DFT results

Formula & Space group & System & Functional & Remark & Result \\
\hline
Zn2I5Cl & Pmma & - & r2SCANh & - & electronic permittivity 3.80; lowest optical vibration at Γ -6 cm⁻¹; highest vibration at Γ, with the longitudinal shift 301 cm⁻¹ \\
KLuW2O8 & C2/c & - & r²SCAN & without LO-TO splitting & top optical phonon 941 cm-1 \\
LiMg$_{5}$B$_{12}$ & P6/mmm & - & r²SCAN & - & density 2.52 g/cm³; cohesive energy 4.85 eV/atom; states at Fermi level 0.223 per eV per atom \\
Co$_{3}$RhSn$_{3}$Ge$_{3}$Te$_{6}$ & R3 & - & r²SCAN & - & energy of formation -0.23 eV/atom \\
TcTeSe (211) surface & F$\bar{4}$3m & - & r2SCAN+rVV10 & - & surface energy 0.90 J/m2 \\
K$_{4}$NaBa & P4mm & - & r2SCAN, from the Fermi surface & - & mean plasma frequency 2.64 eV \\
SnGe6Si & I-42m & - & Meep, on r2SCAN with the gap of HSE06 & - & wire-grid extinction ratio at 365 nm 48.1 dB; wire-grid transmittance at 365 nm 56 % \\
Lu$_{3}$Mg$_{2}$GaTi$_{2}$O$_{12}$ & I4$_{1}$/acd & - & r²SCAN & - & density 6.66 g/cm³; energy above competing phases 24 meV/atom; cohesive energy 6.45 eV/atom \\
LiAg$_{2}$Ge & Fm$\bar{3}$m & - & r²SCAN & - & energy of formation -0.11 eV/atom \\
LuCuO$_{2}$ & P4$_{2}$/mmc & - & r2SCAN, with a core hole & - & mean O 1s binding energy with a core hole 529.76 eV; range of the O 1s binding energies over the sites 0.00 eV \\
Li$_{2}$ZnGa & P$\bar{4}$3m & - & r²SCAN & - & shear modulus 31 GPa; Young's modulus 77 GPa \\
GaTaN$_{2}$ & R3m & - & HSE & - & volume 11.0 Å³/atom \\
K$_{2}$CdSnTe$_{4}$ & I$\bar{4}$2m & - & r2SCAN+rVV10 & - & volume 34.0 Å³/atom \\
BaAlGe & P63/mmc & - & r²SCAN & - & bulk modulus 49 GPa \\
Th3P4 & I-43d & (310) surface & r²SCAN & may be polar & surface energy 1.31 J/m2 \\
orthorhombic indium vanadate & - & - & r2SCAN+rVV10 & - & energy of formation -2.31 eV/atom \\